DFT results

Q: What does BEEF-vdW give for AlPt$_5$ [Cmmm, #65]?
A: The volume is 15.5 A^3/atom.

Q: What does DFT-PBEsol give for AgAuBa$_2$Pb$_{12}$ [I4/mmm, #139]?
A: The volume is 32.5 A^3/atom.